crystal; space group; case; theory; result; measured
rock-salt zinc telluride; -; -; DFT (PBE); "density of electronic states g(E) within roughly 0.2 eV on either side of the Fermi level 0.509 states/eV per atom; ⟨v_F⟩ 6.168 10⁵ m/s; polycrystalline shear modulus in the Voigt-Reuss-Hill approximation 20.62 GPa; E_VRH 55.03 GPa; C11 91.27 GPa; C12 37.29 GPa"; ZnTe (F-43m): shear modulus = 23.5 GPa, Young's modulus = 61.1 GPa
Ca3PCl3; Pm-3m, cubic; -; DFT (PBE); hole eff. mass (directional harmonic avg.) 0.455 m0; -
lanthanum yttrium oxide (LaYO3); P3m1, trigonal; in the unit cell of LaScO3; DFT (PBE); computed band gap 4.2 eV; -
27R-silicon carbide; -; under uniaxial strain of -0.8% in the [11-20] direction; DFT (PBEsol); "hole eff. mass (directional harmonic avg.) 0.707 m0; strain energy 1.028 meV atom⁻¹; uniaxial stress σ (positive in tension) -3.804 GPa"; unstrained SiC (phase not stated): hole mass = 1 m_e